Simulation summary

LAK on r2SCAN geometries gives an In atom (neighbours O at 2.06, 2.07, 2.07 and 2.08 Å; nearest metal In at 3.26 Å; 2.54 Å from the defect) at an O vacancy (charge +1; the missing O was bonded to 4 In; nearest metals In at 2.2 Å, In at 2.3 Å, In at 2.5 Å, In at 2.5 Å and Ga at 3.5 Å) in amorphous InGaZnO$_4$ with a low mass density of 5.53 g cm⁻³ (remark: a learned potential made the glass; this form is never the stable one in HSE06) a net s spin on the atom (in its PAW sphere) of 0.001 electrons, a net p spin on the atom (in its PAW sphere) of -0.001 electrons and a net d spin on the atom (in its PAW sphere) of 0.000 electrons.